BiGaPt₂Zr₂ (space group I4̄2d) (+2% biaxial strain in the (110) plane) was studied in r2SCAN+D3(BJ)-ATM, where its orientationally averaged effective hole mass (harmonic average) equals 0.396 m₀, its energy difference ΔE with respect to the unstrained lattice equals 11.74 meV per atom and its mean in-plane stress (negative in compression) equals 4.289 GPa.